DFT results

According to DFT (r2SCAN), monoclinic AlGa2PAs2 (space group #12) has a Ga–neighbour distance averaged over the 6 closest atoms of 2.631 Å.